At the r2SCAN level, tetragonal CeTcPN (P4/nmm, tetragonal) shows an E_form of -1.21 eV per atom.
At the r2SCAN level, rhombohedral NaLi2Si (R-3m, rhombohedral) shows a crystal density of 1.26 g/cm^3, an E_coh per atom of 2.27 eV per atom and a density of states at the Fermi level of 0.226 per eV per atom.
At the PBEsol level, hexagonal Sr2Pd3Ag (P6_3/mmc, hexagonal) shows an ω_log of 11.4 meV and a λ⟨ω²⟩ of 28 meV².
At the Boltzmann equation in PET-MAD (on a structure that the potential relaxed and DFT didn't) level, rhombohedral ZnGaBiTe (R3m, rhombohedral) (temperature: 300, grain: 50) shows a phonon mean free path at 50% cumulative lattice thermal conductivity at 300 K (BTE, machine-learning potential) of 300.0 nm and an average lattice thermal conductivity at 300 K for a grain size of 50 nm (BTE, machine-learning potential) of 3.6 W/(m·K).
At the PBEsol level, ScHf2Ti5N8 (I4/mmm) (wavelength: 633, thickness: 10) shows a polarization contrast in reflectance at 633 nm of 7 points.
According to r2SCAN, hexagonal Li7B2 (P-6m2, hexagonal) has a volume per atom of 16.5 A^3/atom.
According to r²SCAN with spin-orbit coupling, orthorhombic Sr2Pb (Pnma, orthorhombic) has an energy gap at the r²SCAN level with spin–orbit interaction of 0.29 eV.
As measured, LiAlH4 (monoclinic, P21/c) has a density of 0.917 g/cm³. At the PBE0 level, monoclinic lithium aluminium hydride (P2_1/c, monoclinic) shows a calculated direct gap E_g^dir of 6.19 eV and a crystal density of 1.25 g/cm^3.
According to HSE06, monoclinic LuZnF5 (Cm, monoclinic) has a calculated direct gap E_g^dir of 7.87 eV.
According to r²SCAN, for the best-conducting or the mean polarisation, hexagonal CaHgCd (P-6m2, hexagonal) has a lowest plasmon energy ħω_p (highest-conductivity or averaged polarization) of 1.98 eV.
At the r²SCAN with independent particles and HSE06's gap, where absorption reaches 1 per μm level, hexagonal CaGa2P2 (P6_3/mmc, hexagonal) (remark: by direct transitions alone, 1.06 eV above the indirect gap) shows a photon energy at α = 1 × 10⁴ cm⁻¹ of 1.82 eV.
According to r2SCAN, orthorhombic PdTeS (Pca2_1, orthorhombic) has a crystal density of 6.11 g/cm^3, a decomposition energy ΔE_d (compound minus competing phases) of 35 meV/atom and an E_coh per atom of 3.41 eV per atom.
At the rev-vdW-DF2 level, Nb3Mo4Pd (Im-3m) shows a crystal density of 9.83 g/cm^3 and a density of states at the Fermi level of 1.15 per eV per atom.
At the Boltzmann equation in PET-MAD, on a structure that the potential relaxed and DFT didn't level, Ir2Se3 (R-3c) (temperature: 300) shows a coherence (tunnelling) conductivity normalised to total κ_L at 300 K (BTE, MLIP force constants) of 0.0 %, a relative weight of the four-phonon channel in the scattering of phonons that carry heat, from MLIP-based Boltzmann transport at 300 K of 2 % and a phonon mean free path at 50% cumulative lattice thermal conductivity at 300 K (BTE, machine-learning potential) of 118.3 nm.
According to r²SCAN, static, by perturbation theory, triclinic Cs3TlAs4F16 (P1, triclinic) has a powder average of the second-order non-linear coefficient d at zero frequency of 0.85 pm/V and a static SHG d_max (parallel polarizations) of 1.62 pm/V.
According to r2SCAN, tetragonal TlPbSe2 (P4/mmm, tetragonal) has a crystal density of 8.29 g/cm^3, a decomposition energy ΔE_d (compound minus competing phases) of 35 meV/atom, an E_coh per atom of 2.98 eV per atom and a density of states at the Fermi level of 0.42 per eV per atom.